Crystal, Symmetry, Functional, Result
Ba2Sc2Bi2P, I4/mmm, r2SCAN+rVV10, "electrons per atom (filled shells, Bi 6p) 4.5; band centre from the Fermi level (filled shells, Bi 6p) -2.62 eV; electrons per atom (filled shells, P 3p) 4.3; band centre from the Fermi level (filled shells, P 3p) -3.63 eV"
BaCu, R-3m, r2SCAN+rVV10, "electrons per atom (filled shells, Ba 5p) 6.0; band centre from the Fermi level (filled shells, Ba 5p) -14.26 eV; electrons per atom (filled shells, Cu 3d) 9.9; band centre from the Fermi level (filled shells, Cu 3d) -3.01 eV"
C10H17N3O6, P-1, r2SCAN+rVV10, "electrons per atom (filled shells, C 2p) 2.8; band centre from the valence band top (filled shells, C 2p) -5.67 eV; electrons per atom (filled shells, H 1s) 0.6; band centre from the valence band top (filled shells, H 1s) -6.02 eV; electrons per atom (filled shells, O 2p) 4.6; band centre from the valence band top (filled shells, O 2p) -3.97 eV"
GePd4Sr, C2/m, DFT-r2SCAN, "electrons per atom (filled shells, Pd 4d) 9.4; band centre from the Fermi level (filled shells, Pd 4d) -2.79 eV; electrons per atom (filled shells, Ge 4s) 1.5; band centre from the Fermi level (filled shells, Ge 4s) -9.01 eV; electrons per atom (filled shells, Ge 4p) 2.7; band centre from the Fermi level (filled shells, Ge 4p) -3.87 eV"